Computed values

We ran WC on the (110) surface of rock-salt SnSe in Fm-3m (10.5 Å film) (remark: doubtful: it includes the strain energy of another functional's geometry) and found that its surface energy σ is 0.47 J m-2.

When trigonal Ta2Mo2CN3 in P3m1 is calculated with GGA-PBEsol, the unit-cell edge length a is 2.900 Å and the lattice parameter c is 11.40 Å.